DFT results

a-HfO2 with an OH site density of 6.7 sites/nm², (cyclopentadienyl)tris(dimethylamido)hafnium adsorbed on a full inhibitor layer of (dimethylamino)trimethylsilane (bound by SiMe3(NMe2) + H* → SiC3H9* + C2H7N; 2.5 per nm²), A = 1.19 nm², P = 10 Pa by transition-state theory on HSE06-D3(BJ)//r2SCAN+rVV10 (remark: not checked against measurements; one patch of a glass that a learned potential made; with estimated vibrations) => log10 θ_eq of the intact molecule at 250 °C, neglecting reactions -6.9
MgO, fluorine–boron defect pair (F_O–B_Mg), most stable geometry for each charge state by r2SCAN (remark: not checked against measurements) => (+2/+1) CTL above the VBM 4.25 eV, pressure dependence of the (+2/+1) level above E_V, d(E_T − E_V)/dP -15 meV/GPa, pressure derivative of the (+2/+1) level depth below the conduction-band minimum 77 meV/GPa
magnesium-doped anatase TiO2 (8 f.u. cell, 1 Ti → Mg, 1 additional Mg inserted interstitially), lowest-energy config. found, stress σ = 0 by LDA (remark: the same calculation in r2SCAN+rVV10 missed its lab check; these methods wrongly put other TiO2 phases below rutile) => total energy with respect to the rutile phase -68.4 meV per formula unit
free pair of neutral phosphorus and tellurium atoms, lowest-energy state found, with respect to the isolated atoms by scalar-relativistic Hartree-Fock (remark: not checked against measurements) => energy relative to the separated atoms at R = 1.2 Å 64.91 eV, energy relative to the separated atoms at R = 1.3 Å 44.33 eV, energy relative to the separated atoms at R = 1.4 Å 29.57 eV, energy relative to the separated atoms at R = 1.5 Å 19.07 eV, energy relative to the separated atoms at R = 1.6 Å 11.76 eV, energy relative to the separated atoms at R = 1.8 Å 3.544 eV
Si-terminated bare CoSi2(111) surface (outermost trilayer Si-Co-Si), surface Si atom (bonded to 3 Co and Si, and to I of the adsorbate; level with the adsorbate-free surface's top heavy atom; one of 2 alike) beside reacted SiH2I2 (split into SiH2 (on Co and Si) and 2 × I (on Co and Si)), adsorption density 0.91 nm⁻² by r2SCAN on r2SCAN+rVV10 geometries (remark: other products may be lower) => Bader atomic charge q(Si) in the electronic ground state 0.59 e, Bader charge on core-ionised Si, counting the hole's positive charge -0.28 e
Al7BN8 in No. 8, lanthanum-on-boron substitution, atomically ordered alloy by DD-RSH-CAM (remark: the carriers may be the host's own) => PL FWHM (300 K, electron capture, initial charge +1) 0.63 eV
Si, iron–boron defect pair (Fe_i–B_Si), charge 0, spin 3/2, about C3v symmetry, nucleus: Si with 1 B at 2.13 Å, 3 Si at 2.37 to 2.47 Å and 1 Fe at 2.56 Å, 2.56 Å from the atom with the most spin, mean of 3 alike by HSE06 (remark: the isotropic part lacks core polarization) => eigenvalue of A(²⁹Si) closest to zero -2.03 MHz, ²⁹Si A-tensor principal component of second-largest magnitude -2.22 MHz, ²⁹Si A-tensor eigenvalue of greatest magnitude -5.64 MHz
molecular H2 trapped interstitially in an amorphous In/Ga/Zn oxide, In:Ga:Zn = 4:1:1, averaged over sites neighbouring voids by HISS (remark: a learned potential made the glass; not checked against measurements) => lowest elementary-step barrier from H2 to a metal-bound hydrogen atom and a hydroxyl group in the 0 charge state 0.60 eV, smallest site-to-site hopping barrier of H2 (one hop, charge 0) 0.94 eV